AuCu5Sn6 [C2/m], +6.75% shear strain between [001] and [010] by GGA-PBEsol (remark: doubtful) → strain energy 6.436 meV atom⁻¹
β-tungstic oxide [Pbcn], -3% biaxial strain in the (001) plane, other dimensions held by r²SCAN → strain energy 11.59 meV atom⁻¹, mean in-plane stress σ∥ (positive = tensile) -4.285 GPa
stannite Cu2CdGeSe4 [I-42m], -1% biaxial strain in the (001) plane by r²SCAN → strain energy 1.136 meV atom⁻¹, mean in-plane stress σ∥ (positive = tensile) -0.745 GPa
Bi1 In4 P2 Sb1 [Pmm2], -0.5% uniaxial strain along [100] by MACE-MPA-0+D3(BJ) (machine-learned potential) → strain energy 0.090 meV atom⁻¹, uniaxial tensile stress (negative in compression) -0.189 GPa